## Ca1 Ni1 P2 Pd1 in I-4m2
PET-OMat-S (machine-learned potential) results
energy of formation: -0.82 eV per atom

## Ni2 Sr1 Zn3 in P6/mmm
PET-OMat-S (machine-learned potential) results
lowest optical phonon at the zone centre (negative if imaginary): 94.64 cm⁻¹

## Au1 Cu1 Pt1 Ti1 in I-4m2
PBEsol results
elastic constant C13: 164.6 GPa
elastic constant C33: 287.4 GPa
elastic constant C44: 91.46 GPa
Drude plasma energy (mean over directions): 1.861 eV
Drude plasma energy (in the basal plane): 2.080 eV
Drude plasma energy (along c): 1.315 eV

## Li1 O6 Sc1 Sn2 in R3
PBEsol results
remark: without LO-TO splitting
top optical phonon: 671 cm⁻¹

## Hg1 Mg1 S5 Zn3 in R3m
PET-MAD-S 1.6 (machine-learned potential) results
shear modulus (Hill average): 25.05 GPa
Young's modulus (Hill average): 66.73 GPa
elastic constant C11: 103.0 GPa
elastic constant C12: 47.09 GPa
elastic constant C13: 42.88 GPa
elastic constant C33: 125.4 GPa

## Cd1 Mg3 S1 Te3 in R3m
PBEsol+D3(BJ) results
volume: 30.0 Å³ per atom

## Cu2ZrP2 in P-3m1
LDA results
volume: 14.7 Å³ per atom

## Ga1 In4 P2 Sb3 in R3m, +1.6% biaxial strain in the (0001) plane
PET-OMat-S (machine-learned potential) results
remark: without LO-TO splitting
top optical phonon: 289 cm⁻¹

## Co1 In2 Sc3 in P4/mmm
HSE06 results
net moment: 0.11 μB per atom

## Co5 Ge1 in Amm2
HSE06 results
calculated band gap: 0.00 eV

## Cs1 P1 S1 Se2 in Immm
HSE06 results
lattice constant a: 7.534 Å
lattice constant b: 9.636 Å
lattice constant c: 9.891 Å
density: 3.273 g/cm³
mean distance to the nearest neighbour: 2.474 Å
shortest distance from S to its first shell of neighbours: 2.141 Å

## S2 Se2 Sn5 Te1 in R3m, +1.2% biaxial strain in the (10-10) plane
HSE06 results
calculated smallest direct gap: 0.290 eV
energy relative to the unstrained cell: 1.304 meV/atom
mean in-plane stress, positive in tension: 0.590 GPa

## PdF2-type MgF2
r²SCAN results
lowest optical phonon at the zone centre (negative if imaginary): 128.0 cm⁻¹
mean lattice thermal conductivity at 300 K: 10.28 W/(m K)
mean lattice thermal conductivity at 300 K with a single isotope of each element: 10.39 W/(m K)
observed: MgF2 (P42/mnm): thermal conductivity = 15 W/(m K) (293 K)

## Ga3AlP2As2 in P3m1
r²SCAN results
lattice constant a: 3.922 Å
lattice constant c: 12.93 Å
density: 4.318 g/cm³
mean distance to the nearest neighbour: 2.390 Å

## Cd2 Pb2 S3 Se1 in R-3m
LAK results
mean electron mass: 0.24 electron masses

## Nb1 Ni8 in I4/mmm
HISS results
remark: doubtful: the cell isn't fully relaxed
volume: 11.8 Å³ per atom

## B1 Cl1 Se1 in Amm2, +2% uniaxial strain along [010], other dimensions held
HSE06+BSE results
binding energy of the lowest direct exciton: 1.064 eV
energy of the lowest bright exciton: 1.901 eV

## S1 Sc2 Se2 in Immm, at 1 GPa
PBEsol results
volume: 21.8 Å³ per atom

## Au5 V1 in P2/m, +1.5% biaxial strain in the (001) plane, other dimensions held
r²SCAN results
net moment: 0.00 μB per atom

## Mg2 O8 Sn3 in C2/m
r²SCAN results
mean electronic relative permittivity: 3.433
long-wavelength refractive index (mean over directions): 1.853

## O2 Sc2 Te1 in P-3m1
r²SCAN results
density: 5.184 g/cm³
mean distance to the nearest neighbour: 2.293 Å
lattice constant a: 3.669 Å
lattice constant c: 6.858 Å
mean distance from the Te site to its 6 nearest neighbours: 3.008 Å

## BaZnSnSi2 in I-4m2, on the lattice of BaZnAlSi2
PBEsol results
density of states within about 0.2 eV of the Fermi level: 0.477 states/eV per atom
Drude plasma energy (mean over directions): 5.288 eV
Drude plasma energy (in the basal plane): 4.839 eV
Drude plasma energy (along c): 6.089 eV
resistivity times mean free path, ρλ (mean over directions): 12.68 10⁻¹⁶ Ω m²
resistivity times mean free path, ρλ (in the basal plane): 16.41 10⁻¹⁶ Ω m²

## Heusler ScCu2In
r2SCAN+SOC results
density of states within about 0.2 eV of the Fermi level: 0.341 states/eV per atom

## H1 Ta1 Te2 in R3m
optB88-vdW results
calculated smallest direct gap: 1.680 eV

## Cd1 K2 O4 Zr1 in I-4
MACE-MPA-0 (machine-learned potential) results
remark: doubtful: it relaxed to a cell whose proportions differ from the given one's by over 8%
volume: 19.9 Å³ per atom

## Mg1 S1 Se2 Zn2 in I-4m2
PBEsol results
bulk modulus: 63 GPa

## ScHf2Rh3 in P4/mmm
PET-OMAD-S (machine-learned potential) results
remark: doubtful: it relaxed to a cell whose proportions differ from the given one's by over 8%
energy of formation: -0.91 eV per atom

## Hf2NbIrO8 in Cmm2
PBEsol results
transverse speed of sound in a polycrystal: 2.999 km/s
elastic Debye temperature: 440.8 K

## Ag4 F1 H3 in I4/mmm
WC results
remark: doubtful: it includes the strain energy of another functional's geometry
energy of formation: 0.03 eV per atom

## SrNbO3 in R-3c
HSE06 results
density of states within about 0.4 eV of the Fermi level: 0.222 states/eV per atom

## Cu3 Rh1 in P-6m2
MACE-MPA-0 (machine-learned potential) results
elastic constant C44: 47.63 GPa
Poisson's ratio (Hill average): 0.333
longitudinal speed of sound in a polycrystal: 4.846 km/s
transverse speed of sound in a polycrystal: 2.428 km/s
elastic Debye temperature: 346.7 K

## Cs3KAu2AsP in Pm, -1% biaxial strain in the (001) plane
r²SCAN results
remark: doubtful
mean electronic relative permittivity: 6.302
long-wavelength refractive index (mean over directions): 2.510